optB88-vdW//rev-vdW-DF2 run on vanadium silicide VSi₂ (P6₂22), (10-10)-oriented surface, outer planes as cut: V/Si2/Si/V2 at depths of 0.0/0.6/1.3/2.0 Å (remark: not checked against measurements) finished: workfunction = 4.1 eV; vs experiment: VSi2 (P6222): work function = 3.2 eV (298 K)